Calculated properties

Q: What does r2SCAN give for NiPdFe (space group C2/m)?
A: The density of states N(E) averaged over approximately E_F ± 0.2 eV is 0.601 states/eV per atom, the spin polarization around the Fermi energy is -57.44 %, the modulus of rigidity (Hill average) is 59.63 GPa, the isotropic Young's modulus in the Voigt–Reuss–Hill (VRH) scheme is 161.7 GPa, the maximum local spin moment is 3.243 Bohr magnetons and the Poisson's ratio ν_H in the Hill approximation is 0.356.

Task: estimate the HSE06+D3(BJ) result for HfNAt (space group Pmmn).
Answer: theoretical band gap 1.89 eV